{"formula": "orthorhombic Ca2PdSi", "sg": "No. 38", "xc": "LAK", "V/N [Å3/atom]": 25.4}
{"formula": "CaZnVO4", "sg": "Imma", "xc": "GGA-PBEsol", "V/N [Å3/atom]": 12.0}